Computed values

We ran DFT (r2SCAN) on epsilon-iron monosilicide (space group P2₁3) (remark: the magnetic order is undecided) and found that its maximum on-site magnetic moment is 1.20 μ_B, its spontaneous magnetization is 0.56 T and its absolute DOS spin polarization at EF is 82 %. Experiment gives FeSi (phase not stated) a saturation moment per atom of 0.1 μB (5 K, disordered alloy, per Fe atom, magnetisation measurements). We ran DFT (r2SCAN) on Ce3Ni13B2 (space group P6/mmm) and found that its maximum on-site magnetic moment is 0.32 μ_B, its spontaneous magnetization is 0.01 T and its absolute DOS spin polarization at EF is 32 %. We ran r2SCAN+rVV10 on VNb₄Rb₅O₁₅ (space group P1) and found that its shear elastic modulus is 28.1 GPa and its Young's modulus is 73.1 GPa. We ran r2SCAN+rVV10 on LiAlC₂O₆ (space group C2/c) and found that its shear elastic modulus is 54 GPa and its Young's modulus is 134 GPa. When YPt2Al (space group P63/mmc) (compare: mixture) is calculated with DFT (PBEsol), the volume calculated with the PBEsol functional is 18.24 A^3/atom and the PBEsol formation energy is -1.166 eV/atom. We ran hybrid DFT (HSE06) on NiW₂P₃ (space group C2/m) and found that its computed electronic band gap is 0.00 eV. When MgRhIn2 (space group Cmcm) is calculated with DFT (r2SCAN), the computed electronic band gap is 0.00 eV. We ran DFT (r2SCAN) on Pa₃ScS₄ (space group Pm3̄m) and found that its shear elastic modulus is 49 GPa and its Young's modulus is 130 GPa. When Mn₂ZnO₃ (space group I4̄m2) is calculated with DFT (r2SCAN), the net spin moment is 0.00 μB/atom. When SrCrO2 (space group Cmcm) (start: r²SCAN) is calculated with DFT (r2SCAN), the r²SCAN bandgap before the G₀W₀ correction is 1.53 eV. We ran r2SCAN+U on TiCr₂La₂BaO₉ (space group P3̄m1) and found that its maximum on-site magnetic moment is 2.33 μ_B, its spontaneous magnetization is 0.00 T and its min(E_non-FM) − EFM is -82 meV per magnetic atom. When CuMgI3 (space group R-3m) is calculated with r2SCAN+rVV10, the net spin moment is 0.00 μB/atom. When beryllium telluride (BeTe) (space group Pm3̄n) is calculated with hybrid DFT (HSE06), the computed minimum direct energy gap is 2.55 eV. Experimentally, BeTe (F-43m) has a smallest direct gap of 4.1 eV (298 K). We ran DFT (r2SCAN) on tin (Sn) (space group Cmmm) and found that its D_calc is 5.43 g/cm³, its energy above the convex hull of competing phases is 52 meV/atom, its atomization energy per atom is 3.21 eV/atom and its density of states at the Fermi energy is 0.00 per eV per atom. When Sn (I41/amd) is measured, the cohesive energy is 301.2 kJ/mol, or 3.122 eV per atom (bulk heat of sublimation). When Sn (white tin (β, body-centred tetragonal), I41/amd) is measured, the density is 7.3 g/cm³. When Ce3Co5Ni (space group Imma) is calculated with DFT (PBE), the formation energy is -0.27 eV/atom. When NdSb₇Te₂ (space group R3̄m) is calculated with r2SCAN+rVV10, the formation energy is -0.31 eV/atom. We ran DFT (PBE) on Co₃TaB₂ (space group R3̄m) and found that its formation energy is -0.50 eV/atom. We ran r2SCAN+U on V₂CsP₅O₁₆ (space group Pc) and found that its D_calc is 3.15 g/cm³ and its energy above the convex hull of competing phases is -9 meV/atom. When silver antimony selenide (AgSbSe₂) (space group R3̄m) is calculated with hybrid DFT (HSE06), the computed electronic band gap is 0.22 eV. Measurements on AgSbSe2 (Fm-3m) find a band gap of 0.58 eV (298 K). We ran DFT (r2SCAN) on LiCaFeF6 (space group P1) and found that its formation energy is -3.22 eV/atom. When Cu₂BaO₃ (space group Cmmm) is calculated with r2SCAN+rVV10, from the elastic constants, the polycrystalline longitudinal sound velocity is 5.29 km/s, the S-wave velocity VS of the polycrystalline aggregate is 2.81 km/s and the Debye temperature θD calculated from elastic constants is 364 K. When copper vanadium selenide (Cu₃VSe₄) (space group P4̄3m) is calculated with DFT (PBE), the formation energy is -0.31 eV/atom. We ran DFT (r2SCAN) on Rh8Pd5Te5 (space group I4/m) and found that its D_calc is 11.16 g/cm³, its atomization energy per atom is 4.36 eV/atom and its density of states at the Fermi energy is 0.473 per eV per atom. When lithium hydrogen selenide (LiHSe) (space group Ama2) is calculated with DFT (PBE), the D_calc is 2.57 g/cm³, the energy above the convex hull of competing phases is -9 meV/atom and the atomization energy per atom is 2.81 eV/atom. We ran DFT (r2SCAN) on Ta₂LaKO₇ (space group Amm2) and found that its net spin moment is 0.00 μB/atom. When NaMnGa2As (space group P4/nmm) is calculated with DFT (PBE), the V/N is 19.8 A^3/atom. When C14 Mn₂Sc (NM calculation) is calculated with DFT (r2SCAN), the D_calc is 6.29 g/cm³, the atomization energy per atom is 3.30 eV/atom and the density of states at the Fermi energy is 1.062 per eV per atom. We ran r2SCAN+rVV10 on FeH(OH)F₂·H₂O (space group C2/m) and found that its formation energy is -1.44 eV/atom. When Zr₂Te (space group P6₃/mmc) is calculated with DFT (r2SCAN), the formation energy is -0.62 eV/atom. When TaTlB₂O₆ (space group Pmn2₁) is calculated with DD-r2SCANH with spin-orbit coupling, the computed electronic band gap is 6.03 eV. When La5Lu3Hf8O28 (space group R3m) is calculated with r2SCANh, the V/N is 13.5 A^3/atom. We ran DFT (PBE) on Sr₃BrF₅ (space group Cmcm) and found that its V/N is 18.2 A^3/atom.